Relaxed structures from a DFT study of these cases:
- an O vacancy with added 2 H near the interface of monoclinic HfO2(001) on amorphous SiO2
- an O vacancy near the interface of monoclinic HfO2(001) on amorphous SiO2

They can include metastable forms and reference structures, such as a clean host or a free molecule. Learned potentials proposed many of the starting structures, and made any amorphous part.

A periodic cell (H2Hf50O177Si39, charge +2), relaxed in r2SCAN:
268
Lattice="11.4649 0 0 0.1224 11.5557 0 0 0 26.6217" pbc="T T T"
O 10.475 1.814 0.111
O 0.481 4.081 0.053
O 2.859 8.641 0.081
O 7.894 8.802 0.068
O 3.437 11.335 0.079
O 1.147 6.726 0.184
O 6.167 4.193 0.298
O 2.756 2.321 0.48
O 9.588 5.321 0.476
O 0.567 9.312 0.516
O 7.428 0.237 0.619
O 5.42 7.032 0.725
Hf 5.648 11.409 0.735
Hf 3.519 6.791 0.975
Hf 9.977 9.019 0.984
Hf 0.761 2.229 1.233
Hf 7.764 4.477 1.272
Hf 9.097 0.775 1.412
Hf 4.739 3.207 1.407
Hf 0.119 5.585 1.592
Hf 2.398 10.101 1.551
O 3.614 4.902 1.742
Hf 6.802 7.969 1.679
O 1.192 0.32 1.77
O 8.3 2.668 1.816
O 5.861 9.723 1.887
O 10.609 7.346 1.983
O 5.465 1.44 2.351
O 10.123 10.68 2.389
O 0.906 3.773 2.543
O 7.731 6.159 2.468
O 3.285 8.351 2.556
O 10.806 1.74 2.745
O 8.598 8.664 2.709
O 6.285 4.004 2.828
O 1.677 6.273 2.797
O 3.871 10.968 2.754
O 3.542 2.853 3.224
O 10.302 5.105 3.209
O 8.128 0.545 3.287
O 1.25 9.739 3.267
O 5.866 7.568 3.485
Hf 0.209 0.003 3.663
Hf 7.145 2.285 3.708
Hf 2.612 4.616 3.704
Hf 9.482 6.969 3.715
Hf 4.835 9.349 3.754
Hf 3.966 1.052 4.036
Hf 1.768 7.933 4.134
Hf 8.661 10.291 4.107
Hf 10.856 3.349 4.165
Hf 6.311 5.682 4.188
O 1.936 0.779 4.41
O 8.854 3.031 4.51
O 4.316 5.38 4.478
O 6.65 10.016 4.462
O 11.222 7.556 4.55
O 5.861 1.309 5.034
O 10.547 10.55 5.043
O 1.312 3.634 5.102
O 8.221 5.927 5.118
O 3.646 8.247 5.155
O 11.153 1.468 5.342
O 4.369 10.726 5.345
O 6.601 3.777 5.393
O 2.059 6.079 5.405
O 8.948 8.386 5.369
O 3.595 2.046 5.907
O 1.361 8.974 5.916
O 8.279 11.297 5.928
O 10.498 4.385 5.957
O 5.954 6.593 6.053
Hf 1.593 1.735 6.298
Hf 10.851 8.619 6.345
Hf 6.278 10.959 6.306
Hf 8.481 4.052 6.358
Hf 3.923 6.355 6.382
Hf 9.906 0.413 6.717
Hf 5.317 2.745 6.728
Hf 3.108 9.652 6.748
Hf 0.776 5.061 6.792
Hf 7.701 7.345 6.797
O 8.976 2.235 7.136
O 4.368 4.53 7.143
O 6.722 9.124 7.109
O 2.15 11.449 7.054
O 11.316 6.852 7.228
O 10.885 10.274 7.646
O 6.215 1.045 7.662
O 1.66 3.348 7.723
O 8.581 5.649 7.775
O 4.008 7.955 7.769
O 4.784 10.519 7.939
O 0.106 1.286 7.96
O 7.021 3.623 8.002
O 2.446 5.919 8.035
O 9.355 8.191 8.036
O 8.826 0.078 8.524
O 2.006 9.297 8.505
O 4.284 2.427 8.561
O 11.162 4.704 8.628
O 6.67 7.031 8.686
Hf 7.917 1.871 8.911
Hf 5.673 8.806 8.95
Hf 1.1 11.113 8.891
Hf 3.327 4.208 8.978
Hf 10.241 6.512 9.069
Hf 4.71 0.591 9.303
Hf 0.173 2.889 9.384
Hf 7.113 5.204 9.436
Hf 9.383 9.832 9.358
Hf 2.499 7.556 9.452
O 2.717 0.237 9.705
O 7.4 9.521 9.745
O 9.648 2.436 9.876
O 5.105 4.894 9.859
O 0.532 7.116 9.914
O 11.263 10.125 10.209
O 6.601 0.837 10.26
O 2.043 3.165 10.33
O 8.975 5.387 10.415
O 4.434 7.73 10.4
O 7.344 3.293 10.545
O 5.146 10.228 10.525
O 0.476 0.993 10.563
O 2.833 5.599 10.626
O 9.693 7.918 10.741
O 4.333 1.595 11.115
O 2.116 8.862 11.103
O 8.975 10.954 11.145
O 11.268 3.871 11.269
O 6.728 6.128 11.523
Hf 2.329 1.211 11.564
Hf 9.23 3.626 11.594
Hf 4.724 5.929 11.611
Hf 7.07 10.45 11.616
Hf 0.127 8.267 11.702
Hf 6.148 2.197 11.801
Hf 10.759 11.539 11.832
Hf 3.85 9.48 11.908
Hf 1.578 4.583 12.029
Hf 8.438 7.029 12.356
O 7.548 8.755 12.407
O 3.033 11.151 12.413
O 5.032 3.856 12.476
O 1.474 6.882 12.547
O 11.021 9.846 12.725
O 9.655 1.655 12.8
O 7.216 0.667 12.894
O 2.569 2.899 12.907
O 4.001 7.748 13.034
O 7.623 3.075 13.067
O 9.379 4.935 13.099
O 5.465 10.514 13.097
O 0.7 0.662 13.169
O 10.51 7.08 13.18
O 3.308 5.406 13.252
Si 8.266 1.702 13.646
Si 4.038 3.144 13.569
Si 2.716 6.889 13.576
O 4.782 1.618 13.698
O 0.514 4.788 13.67
Si 10.621 5.588 13.921
Si 5.035 0.04 14.259
O 1.589 9.791 14.283
O 8.138 6.907 14.377
Si 0.834 11.271 14.465
O 4.068 3.713 15.057
O 2.26 7.352 15.073
O 3.957 10.996 15.134
O 10.791 11.029 15.073
O 8.228 1.657 15.278
O 6.165 0.189 15.406
O 10.442 5.391 15.54
Si 1.575 8.749 15.535
O 8.928 9.154 15.58
O 1.531 0.365 15.736
Si 8.29 7.663 15.757
O 11.489 8.621 15.98
Si 10.341 9.791 16.014
Si 6.934 1.323 16.229
Si 2.891 11.046 16.322
O 6.814 7.754 16.432
O 6.023 2.655 16.505
Si 4.646 3.5 16.525
O 2.433 9.518 16.695
O 9.143 6.965 17.01
O 4.929 4.988 17.143
Si 10.352 5.891 17.051
O 3.456 2.842 17.386
O 10.222 10.347 17.517
O 3.356 0.203 17.645
O 0.336 6.452 17.551
O 7.271 0.737 17.707
O 4.593 7.665 17.671
Si 6.104 8.316 17.726
O 6.327 9.882 17.846
Si 4.304 6.116 18.094
Si 3.02 1.624 18.339
O 9.989 4.777 18.258
O 2.777 5.881 18.464
O 1.452 1.703 18.701
Si 7.043 11.061 18.709
Si 1.27 6.345 18.857
Si 10.046 10.57 19.086
O 6.67 7.675 19.18
H 7.901 5.282 19.338
O 8.444 10.625 19.41
O 10.688 0.372 19.509
O 3.957 1.751 19.647
O 1.369 7.735 19.639
Si 10.723 4.39 19.684
O 0.641 5.201 19.815
Si 5.94 6.37 19.76
O 5.911 11.348 19.834
Si 0.349 1.463 19.865
O 10.743 9.355 19.911
O 10.977 2.846 19.997
O 7.31 5.35 20.121
O 1.799 10.16 20.447
Si 0.729 8.933 20.5
Si 4.784 0.773 20.624
O 9.71 4.909 20.87
O 1.165 1.035 21.218
O 5.836 1.713 21.422
O 5.384 6.74 21.379
O 3.662 0.003 21.531
Si 8.313 4.99 21.59
Si 2.169 11.263 21.596
H 5.452 7.672 21.654
O 5.26 4.211 21.866
O 0.569 8.476 22.046
O 7.716 3.592 22.107
Si 6.222 2.944 22.339
O 8.095 6.276 22.519
Si 4.946 5.566 22.65
O 1.703 10.616 23.022
O 3.458 5.81 23.074
Si 0.728 9.336 23.415
O 5.959 5.88 23.82
O 6.029 2.462 23.853
O 10.74 9.803 23.912
Si 7.349 6.683 23.961
O 7.004 8.223 24.186
O 10.096 0.684 24.32
O 11.155 2.975 24.42
O 1.67 4.598 24.354
O 8.247 10.398 24.472
O 3.51 1.446 24.577
Si 3.141 5.155 24.585
O 1.32 8.409 24.59
O 10.708 5.515 24.718
O 4.177 3.92 24.781
Si 9.777 10.747 24.791
Si 4.787 2.428 24.897
Si 0.277 4.334 25.072
Si 11.057 1.59 25.21
O 8.179 6.057 25.16
Si 7.221 9.447 25.303
O 1.105 1.059 25.634
O 3.417 6.212 25.694
Si 9.691 6.243 25.745
O 5.893 10.23 25.71
Si 2.731 1.097 25.971
O 10.132 7.751 25.968
Si 1.354 8.219 26.197
O 5.215 1.87 26.359
O 9.943 10.742 26.403

A periodic cell (H2Hf50O177Si39, charge +2), relaxed in r2SCAN:
268
Lattice="11.4649 0 0 0.1224 11.5557 0 0 0 26.6217" pbc="T T T"
O 10.476 1.806 0.12
O 0.466 4.072 0.068
O 2.862 8.634 0.09
O 7.896 8.801 0.078
O 3.431 11.326 0.085
O 1.147 6.719 0.191
O 6.18 4.176 0.31
O 9.561 5.327 0.446
O 2.761 2.308 0.497
O 0.569 9.302 0.52
O 7.435 0.227 0.637
O 5.438 7.014 0.733
Hf 5.655 11.401 0.728
Hf 3.534 6.781 0.96
Hf 9.975 9.007 0.973
Hf 0.766 2.225 1.234
Hf 7.777 4.471 1.275
Hf 9.106 0.766 1.417
Hf 4.744 3.2 1.404
Hf 0.115 5.581 1.582
Hf 2.401 10.095 1.552
Hf 6.81 7.966 1.679
O 1.189 0.309 1.776
O 8.308 2.661 1.829
O 3.618 4.896 1.75
O 5.86 9.713 1.896
O 10.604 7.336 1.983
O 5.473 1.44 2.368
O 10.128 10.671 2.4
O 0.909 3.768 2.549
O 7.736 6.154 2.477
O 3.289 8.345 2.565
O 8.603 8.658 2.717
O 10.813 1.735 2.753
O 6.288 4.002 2.837
O 1.667 6.265 2.804
O 3.872 10.964 2.762
O 3.544 2.848 3.23
O 10.295 5.093 3.201
O 8.137 0.54 3.299
O 1.253 9.732 3.274
O 5.873 7.564 3.493
Hf 7.149 2.28 3.705
Hf 2.619 4.613 3.697
Hf 9.487 6.962 3.712
Hf 0.338 11.549 3.662
Hf 4.84 9.342 3.752
Hf 3.975 1.048 4.034
Hf 1.775 7.925 4.129
Hf 8.67 10.285 4.106
Hf 10.863 3.344 4.159
Hf 6.318 5.678 4.183
O 1.943 0.774 4.416
O 8.861 3.025 4.516
O 4.322 5.38 4.481
O 6.658 10.012 4.47
O 11.227 7.552 4.553
O 5.869 1.302 5.046
O 1.318 3.627 5.106
O 8.226 5.921 5.122
O 10.556 10.541 5.053
O 3.654 8.239 5.163
O 11.16 1.462 5.351
O 6.608 3.77 5.395
O 2.065 6.074 5.407
O 8.954 8.381 5.377
O 4.377 10.718 5.352
O 3.604 2.04 5.912
O 1.371 8.969 5.921
O 8.29 11.292 5.939
O 10.506 4.387 5.955
O 5.964 6.59 6.06
Hf 1.604 1.728 6.293
Hf 8.491 4.048 6.349
Hf 10.861 8.618 6.342
Hf 6.289 10.957 6.303
Hf 3.933 6.354 6.376
Hf 9.917 0.407 6.717
Hf 5.328 2.739 6.723
Hf 3.118 9.647 6.746
Hf 0.786 5.056 6.782
Hf 7.71 7.343 6.792
O 8.991 2.231 7.141
O 4.376 4.524 7.141
O 6.735 9.125 7.12
O 2.16 11.444 7.062
O 11.327 6.849 7.229
O 6.23 1.043 7.672
O 1.672 3.347 7.724
O 10.899 10.271 7.657
O 8.592 5.65 7.774
O 4.021 7.954 7.778
O 4.796 10.518 7.949
O 0.12 1.281 7.973
O 7.034 3.622 7.997
O 2.457 5.919 8.033
O 9.368 8.191 8.046
O 8.841 0.074 8.537
O 2.017 9.294 8.51
O 4.298 2.423 8.565
O 11.173 4.7 8.627
O 6.682 7.033 8.69
Hf 7.931 1.868 8.904
Hf 1.117 11.108 8.893
Hf 3.338 4.204 8.965
Hf 5.691 8.809 8.951
Hf 10.259 6.511 9.062
Hf 4.73 0.588 9.303
Hf 0.189 2.886 9.377
Hf 7.132 5.203 9.416
Hf 2.517 7.553 9.444
Hf 9.401 9.831 9.363
O 2.734 0.236 9.713
O 5.12 4.897 9.847
O 7.419 9.52 9.762
O 9.664 2.43 9.878
O 0.548 7.117 9.917
O 11.279 10.123 10.223
O 6.621 0.834 10.272
O 2.058 3.161 10.329
O 8.987 5.387 10.404
O 4.448 7.731 10.41
O 7.357 3.295 10.535
O 5.166 10.228 10.539
O 0.497 0.996 10.587
O 2.845 5.598 10.618
O 9.711 7.917 10.757
O 4.353 1.596 11.119
O 2.137 8.86 11.105
O 9.003 10.944 11.174
O 11.282 3.875 11.26
O 6.747 6.136 11.512
Hf 2.357 1.21 11.566
Hf 9.243 3.631 11.574
Hf 4.749 5.928 11.585
Hf 7.092 10.451 11.627
Hf 0.147 8.271 11.699
Hf 6.167 2.202 11.797
Hf 10.786 11.548 11.845
Hf 3.864 9.479 11.913
Hf 1.592 4.578 12.005
Hf 8.449 7.027 12.347
O 7.564 8.757 12.431
O 3.041 11.146 12.422
O 5.059 3.874 12.462
O 1.488 6.887 12.553
O 11.105 9.862 12.747
O 9.68 1.66 12.808
O 7.234 0.678 12.911
O 2.588 2.907 12.901
O 7.65 3.088 13.054
O 9.402 4.956 13.068
O 4.008 7.764 13.067
O 5.483 10.537 13.119
O 0.718 0.645 13.23
O 3.332 5.398 13.233
O 10.523 7.105 13.209
Si 8.29 1.72 13.645
Si 4.054 3.186 13.556
Si 2.735 6.872 13.569
O 4.815 1.662 13.689
O 0.536 4.793 13.656
Si 10.643 5.592 13.901
Si 5.069 0.093 14.252
O 1.636 9.732 14.306
O 8.092 6.858 14.368
Si 0.811 11.186 14.469
O 4.071 3.74 15.053
O 2.282 7.282 15.095
O 10.764 10.955 15.07
O 3.957 11.1 15.122
O 8.248 1.697 15.28
O 6.169 0.25 15.43
O 10.443 5.378 15.511
Si 1.635 8.694 15.543
O 8.996 9.031 15.612
O 1.46 0.191 15.83
Si 8.273 7.581 15.757
O 0.133 8.666 16.116
Si 10.36 9.749 16.066
Si 6.952 1.393 16.235
Si 2.936 11.034 16.333
O 6.781 7.763 16.418
O 6.055 2.739 16.495
Si 4.651 3.539 16.521
O 2.687 9.391 16.655
Si 10.315 5.81 17.037
O 9.05 6.827 17.021
O 4.878 5.049 17.137
H 3.759 8.424 17.215
O 3.491 2.825 17.379
O 0.261 6.45 17.545
O 10.169 10.336 17.543
O 4.517 7.815 17.597
O 3.348 0.182 17.677
O 7.279 0.821 17.72
Si 6.162 8.406 17.713
O 6.379 9.964 17.78
O 10.019 4.654 18.196
Si 4.276 6.13 18.151
Si 3.035 1.629 18.359
O 2.717 5.994 18.395
O 1.467 1.73 18.709
Si 7.049 11.139 18.713
Si 1.193 6.372 18.85
O 6.576 7.741 19.146
Si 10.031 10.605 19.112
H 7.76 5.329 19.258
O 8.432 10.698 19.432
O 10.707 0.398 19.479
O 1.294 7.771 19.604
O 3.964 1.765 19.663
Si 10.694 4.369 19.671
O 0.601 5.215 19.805
Si 5.836 6.483 19.849
O 5.878 11.364 19.796
Si 0.367 1.476 19.88
O 10.996 2.85 20.048
O 10.705 9.397 19.957
O 7.202 5.401 20.056
O 1.782 10.161 20.448
Si 0.695 8.952 20.522
Si 4.785 0.781 20.648
O 9.62 4.919 20.772
O 1.173 1.028 21.226
O 5.26 6.676 21.318
O 5.85 1.684 21.45
Si 8.23 5.031 21.517
O 3.78 11.554 21.529
Si 2.172 11.252 21.606
O 5.136 4.138 21.911
O 7.646 3.64 22.059
O 0.557 8.47 22.056
Si 6.171 2.96 22.352
O 8.082 6.325 22.441
Si 4.912 5.623 22.534
O 1.701 10.607 23.027
O 3.445 5.778 23.093
Si 0.728 9.328 23.428
O 5.951 5.849 23.733
O 6.038 2.451 23.87
Si 7.312 6.683 23.891
O 10.744 9.801 23.924
O 6.992 8.214 24.203
O 10.098 0.68 24.328
O 11.145 2.979 24.431
O 1.704 4.551 24.399
O 8.248 10.391 24.484
O 3.523 1.438 24.589
Si 3.178 5.137 24.589
O 1.323 8.4 24.598
O 10.746 5.527 24.72
Si 9.775 10.745 24.799
Si 4.803 2.42 24.917
O 4.19 3.904 24.893
Si 0.292 4.331 25.079
O 8.193 6.049 25.064
Si 11.055 1.592 25.215
Si 7.218 9.428 25.299
O 1.107 1.068 25.642
O 3.418 6.214 25.699
Si 9.675 6.241 25.703
O 5.9 10.223 25.724
Si 2.735 1.094 25.976
O 10.122 7.746 25.965
Si 1.36 8.209 26.202
O 5.226 1.842 26.378
O 9.947 10.74 26.412

A periodic cell (H2Hf50O177Si39, charge +4), relaxed in HSE06:
268
Lattice="11.4649 0 0 0.1224 11.5557 0 0 0 26.6217" pbc="T T T"
O 6.667 6.729 0.034
O 10.507 1.888 0.12
O 0.48 4.157 0.125
O 2.822 8.659 0.095
O 7.98 9.098 0.14
O 3.414 11.4 0.127
O 6.129 4.137 0.324
O 1.177 6.799 0.258
O 9.537 5.441 0.374
O 2.787 2.395 0.524
O 0.581 9.41 0.538
O 7.417 0.263 0.82
Hf 5.613 11.478 0.851
Hf 9.986 9.141 0.976
Hf 7.715 4.585 1.237
Hf 3.055 6.789 1.162
Hf 0.778 2.281 1.254
Hf 9.107 0.882 1.444
Hf 4.707 3.242 1.435
Hf 2.384 10.174 1.545
Hf 11.413 5.604 1.614
Hf 6.936 7.979 1.619
O 1.195 0.372 1.817
O 8.309 2.783 1.827
O 5.745 9.577 1.76
O 3.646 4.986 1.858
O 10.559 7.408 2.019
O 5.448 1.522 2.426
O 10.106 10.737 2.421
O 7.751 6.195 2.546
O 0.852 3.837 2.586
O 3.2 8.377 2.561
O 8.537 8.706 2.704
O 3.937 10.987 2.744
O 10.811 1.785 2.764
O 6.266 4.072 2.834
O 1.641 6.313 2.762
O 10.257 5.148 3.239
O 5.699 7.463 3.218
O 3.478 2.869 3.259
O 1.259 9.797 3.309
O 8.17 0.642 3.361
Hf 0.194 0.041 3.688
Hf 7.129 2.354 3.713
Hf 2.582 4.623 3.742
Hf 9.441 7.015 3.746
Hf 4.826 9.317 3.699
Hf 3.95 1.074 4.074
Hf 8.639 10.355 4.112
Hf 10.834 3.369 4.197
Hf 6.267 5.705 4.184
Hf 1.713 7.987 4.185
O 1.926 0.799 4.448
O 6.618 10.01 4.413
O 8.836 3.095 4.534
O 4.28 5.37 4.539
O 11.194 7.6 4.579
O 5.845 1.341 5.059
O 1.283 3.65 5.148
O 8.169 5.971 5.149
O 3.613 8.272 5.149
O 10.522 10.579 5.07
O 4.349 10.723 5.341
O 11.131 1.495 5.358
O 6.577 3.807 5.399
O 2.019 6.101 5.416
O 8.913 8.421 5.363
O 3.58 2.055 5.947
O 8.245 11.294 5.944
O 10.476 4.409 5.993
O 5.901 6.703 5.992
O 1.341 8.965 5.994
Hf 1.574 1.756 6.317
Hf 6.24 10.989 6.295
Hf 8.457 4.092 6.364
Hf 3.892 6.389 6.384
Hf 10.804 8.652 6.367
Hf 9.87 0.448 6.73
Hf 5.31 2.77 6.742
Hf 0.745 5.086 6.826
Hf 7.654 7.389 6.795
Hf 3.099 9.686 6.77
O 8.935 2.261 7.147
O 6.66 9.156 7.107
O 2.091 11.448 7.066
O 4.36 4.571 7.171
O 11.25 6.859 7.227
O 6.187 1.063 7.677
O 10.856 10.306 7.676
O 1.64 3.369 7.755
O 8.524 5.694 7.775
O 3.968 7.983 7.789
O 4.748 10.561 7.941
O 0.072 1.324 7.974
O 6.992 3.647 8.011
O 9.309 8.235 8.018
O 2.417 5.945 8.069
O 8.816 0.126 8.54
O 4.292 2.466 8.587
O 2.063 9.364 8.649
O 11.167 4.732 8.698
O 6.61 7.059 8.682
Hf 7.884 1.901 8.917
Hf 5.621 8.838 8.944
Hf 1.062 11.141 8.901
Hf 3.313 4.218 8.96
Hf 10.176 6.532 9.056
Hf 4.658 0.614 9.316
Hf 0.141 2.886 9.409
Hf 7.065 5.229 9.435
Hf 9.341 9.863 9.361
Hf 2.413 7.559 9.493
O 2.666 0.372 9.661
O 7.34 9.616 9.699
O 9.618 2.492 9.9
O 5.044 4.919 9.9
O 0.448 7.222 9.87
O 11.243 10.105 10.234
O 6.541 0.89 10.278
O 2.043 3.172 10.349
O 8.937 5.365 10.356
O 4.376 7.747 10.481
O 5.054 10.219 10.529
O 0.448 0.993 10.568
O 7.31 3.322 10.559
O 2.765 5.603 10.678
O 9.597 7.949 10.708
O 8.933 10.994 11.138
O 4.297 1.593 11.181
O 11.297 3.714 11.418
O 2.066 8.485 11.398
O 6.668 6.136 11.493
Hf 2.301 1.177 11.586
Hf 9.219 3.681 11.61
Hf 4.676 5.967 11.639
Hf 6.992 10.561 11.552
Hf 11.45 8.348 11.68
Hf 10.583 0.061 11.845
Hf 6.104 2.279 11.814
Hf 1.64 4.507 11.958
Hf 3.86 9.358 11.99
O 2.864 10.988 12.203
O 7.354 8.838 12.337
Hf 8.254 7.153 12.371
O 4.957 3.901 12.55
O 0.554 6.07 12.593
O 10.976 9.94 12.708
O 9.603 1.684 12.825
O 7.139 0.76 12.89
O 2.526 2.902 13.025
O 9.503 5.161 12.959
O 5.389 10.581 13.04
O 7.644 3.162 13.087
O 0.649 0.728 13.223
O 4.244 7.661 13.24
O 3.152 5.464 13.302
O 10.22 7.53 13.29
Si 10.727 6.012 13.579
Si 8.219 1.75 13.66
Si 4.012 3.147 13.655
O 4.754 1.648 13.762
O 1.473 9.887 14.243
Si 5.008 0.051 14.253
Si 3.337 6.762 14.263
O 7.778 6.919 14.304
Si 0.708 11.322 14.513
O 1.941 7.415 14.725
O 11.114 5.434 15.046
O 3.847 11.011 14.981
O 4.142 3.748 15.146
O 10.656 11.04 15.091
O 8.177 1.616 15.279
O 6.112 0.12 15.42
Si 1.441 8.779 15.409
O 8.846 9.004 15.585
O 4.055 6.459 15.7
Si 8.249 7.487 15.71
O 1.449 0.299 15.811
O 11.406 8.662 15.943
Si 10.21 9.759 15.998
Si 2.859 10.95 16.238
Si 6.946 1.192 16.268
O 9.294 6.523 16.507
O 2.461 9.385 16.537
O 6.048 2.532 16.595
Si 4.667 3.317 16.59
Si 10.65 5.678 16.59
O 6.998 7.487 16.754
Si 4.056 6.289 17.282
O 3.438 2.673 17.357
O 5.014 4.809 17.421
O 0.34 6.519 17.358
O 3.474 0.034 17.52
O 10.475 4.321 17.504
O 10.053 10.264 17.506
O 7.306 0.57 17.708
Si 6.31 8.135 18.021
O 6.387 9.719 17.974
O 2.727 5.918 18.074
O 4.83 7.439 18.077
H 5.663 4.754 18.172
Si 3.052 1.393 18.282
O 1.488 1.326 18.562
Si 1.236 6.265 18.666
Si 7.076 10.95 18.786
Si 10.769 4.087 19.102
Si 10.018 10.4 19.097
O 10.711 0.153 19.524
O 0.563 5.042 19.478
O 6.921 7.697 19.493
O 8.451 10.52 19.514
O 3.943 1.57 19.595
O 11.113 2.649 19.69
O 6.744 4.977 19.679
O 1.346 7.52 19.651
Si 0.397 1.238 19.752
O 10.716 9.125 19.813
O 9.384 4.428 19.884
O 5.98 11.335 19.897
Si 6.793 6.442 20.434
O 1.736 9.966 20.406
Si 0.677 8.735 20.475
Si 4.729 0.642 20.652
Si 8.043 4.473 20.706
O 1.202 0.891 21.126
H 4.886 7.492 21.389
O 3.748 11.314 21.446
O 7.937 5.957 21.463
O 5.421 6.689 21.464
Si 2.137 11.088 21.52
O 5.524 1.64 21.608
O 7.663 3.221 21.649
O 0.473 8.374 22.045
O 5.378 4.219 22.139
Si 6.227 2.838 22.358
Si 5.139 5.616 22.853
O 1.671 10.51 22.966
O 3.655 5.916 23.308
Si 0.664 9.282 23.376
O 6.187 2.416 23.922
O 10.72 9.835 23.907
O 6.137 5.955 24.014
O 10.19 0.761 24.31
O 11.261 3.074 24.456
O 8.267 10.528 24.465
O 3.584 1.505 24.613
O 1.868 4.645 24.571
O 1.273 8.403 24.59
O 6.74 8.392 24.571
Si 3.346 5.196 24.772
O 10.93 5.649 24.756
O 8.45 6.355 24.773
Si 9.811 10.839 24.773
Si 4.916 2.42 24.94
O 4.35 3.931 24.887
Si 0.403 4.412 25.125
Si 6.958 6.877 25.053
Si 11.113 1.68 25.22
Si 7.214 9.717 25.39
Si 9.792 6.375 25.631
O 1.154 1.165 25.69
O 5.92 10.563 25.747
Si 2.786 1.182 25.992
O 3.634 6.174 25.98
O 10.282 7.844 26.03
Si 1.297 8.303 26.187
O 5.223 1.852 26.436
O 9.981 10.851 26.392
